Calculated properties

- MgNiGa5 (space group P4/mmm): PBEsol+SOC DOS within ~0.2 eV of EF 0.383 states/eV per atom
- NiAu4 (space group Immm), at the lattice parameters of PdAu4: r2SCAN+rVV10 DOS within ~0.2 eV of EF 0.588 states/eV per atom
- Ir2PtCu (space group P4/mmm): rVV10 DOS within ~0.2 eV of EF 1.224 states/eV per atom, average electron speed at the Fermi level 3.519 10⁵ m/s, Voigt–Reuss–Hill shear modulus 101.8 GPa, Hill-averaged Young's modulus 267.6 GPa, C11 392.0 GPa, C12 156.8 GPa
- Pt5Cu (space group P-6m2): MS-PBEl DOS within ~0.2 eV of EF 1.254 states/eV per atom
- TaNb9 (space group P4/mmm), (001)-plane biaxial strain: +2%: DFT (LDA) (remark: doubtful: the k-mesh, or the interpolation on it, may be too coarse) DOS within ~0.2 eV of EF 1.605 states/eV per atom
- In3GaSb4 (space group R-3m): MGGAC DOS within ~0.2 eV of EF 0.560 states/eV per atom
- Sc3Cu4 (space group I4/mmm), (001)-plane biaxial strain: -1.6%: DFT-r2SCAN DOS within ~0.2 eV of EF 0.542 states/eV per atom, spin polarisation of the electronic states near the Fermi level 33.00 %, largest on-site spin moment 0.350 μ_B, elastic strain energy 3.251 meV/atom, ⟨σ∥⟩ (tension positive) -1.980 GPa
- ScSe3 (space group Cmcm): DFT (LDA) DOS within ~0.2 eV of EF 0.199 states/eV per atom
- Mn2B (space group I4/mcm): DFT-r2SCAN DOS within ~0.2 eV of EF 0.782 states/eV per atom
- VPt7 (space group Fm-3m): LAK DOS within ~0.2 eV of EF 1.342 states/eV per atom, spin polarisation of the electronic states near the Fermi level -13.93 %, largest on-site spin moment 0.320 μ_B
- TiSi (space group P2_13): r2SCAN+rVV10 DOS within ~0.2 eV of EF 0.863 states/eV per atom
- Sn2TiTe2Se4 (space group C2/m), -3% biaxial strain parallel to (001), zero out-of-plane strain: DFT-HSE06 DOS within ~0.2 eV of EF 0.143 states/eV per atom
- TiIn2AlO6 (space group R3), +2% biaxial strain in the (0001) plane: r2SCAN+SOC DOS within ~0.2 eV of EF 0.410 states/eV per atom, largest on-site spin moment 0.730 μ_B, magnitude of the largest atomic orbital magnetic moment 0.030 μ_B
- inverse Heusler Fe2CoGe: DFT-PBEsol DOS within ~0.2 eV of EF 0.479 states/eV per atom, average electron speed at the Fermi level 3.780 10⁵ m/s, spin polarisation of the electronic states near the Fermi level 28.84 %, Voigt–Reuss–Hill shear modulus 86.91 GPa, Hill-averaged Young's modulus 231.1 GPa, C11 284.8 GPa
- NbAl5 (space group R32): DFT (LDA) DOS within ~0.2 eV of EF 0.240 states/eV per atom
- Mg4HgTe5 (space group R-3m): DFT-PBEsol DOS within ~0.2 eV of EF 0.241 states/eV per atom